Computed values

formula; space group; method; average volume per atom [A^3/atom]
ordered CoPSe0.75S0.25; R3; optPBE-vdW; 15
LaY4Ta2O12; Cm; GGA-PBEsol; 14